Computed values

Calculations on Mg on Ga's site at the Ga core of the 90° Shockley partial in GaAs in F-43m (Burgers vector 1/6⟨112⟩, line along ⟨110⟩, glide plane (111), core structure: glide set, with the double-period reconstruction, one defect per 16.0 Å of line) with r2SCAN yield a d_NN(Mg), bulk, q = -1 of 2.54 Å and a Löwdin partial charge of Mg in the bulk for the -1 charge state of 1.43 e. Calculations on Mg interstitial at a perfect basal screw dislocation in GaN in P63mc, #186 (Burgers vector 1/3⟨11-20⟩, line along ⟨11-20⟩, core structure: shuffle set, in the middle of a six-membered ring, one defect per 12.7 Å of line) with r2SCAN yield a Mg nearest-neighbour distance at the dislocation core (q = 0) of 1.95 Å, a q_Löwdin(Mg) at the dislocation core, defect charge q = 0 of 1.69 e, a distance of the lowest-energy site from the dislocation core centre, charge state 0 of 2.0 Å and a Voronoi excess volume, before segregation, of its most favourable core site at charge 0 of 0.8 %. With r2SCAN, we obtain for Mg interstitial at the interstitial-type Frank partial dislocation in Si in Fd-3m, #227 (Burgers vector 1/3⟨111⟩, line along ⟨110⟩, fault plane (111), core structure: 5/7 ring, with every atom fourfold, one defect per 15.4 Å of line) a d_NN(Mg), bulk, q = +2 of 2.5 Å and a Löwdin partial charge of Mg in the bulk for the +2 charge state of 1.61 e.